Simulation summary

3C-SiC (F-43m) with Tl on 3.12% of the C sites (1.5×10²¹ cm⁻³), periodic array of neutral dopants, at the undoped r2SCAN lattice, no spin-orbit coupling
functional: TASK on r²SCAN geometries
remark: not checked against measurements
calculated mean energy of the majority-spin Tl p level in the gap (above the valence band edge): 1.70 eV
calculated bottom of the majority-spin Tl p level in the gap (above the valence band edge): 1.31 eV
calculated top of the majority-spin Tl p level in the gap (above the valence band edge): 2.01 eV
filling of the majority-spin Tl p level in the gap: 100 %
share on Tl of the majority-spin Tl p level in the gap: 31 %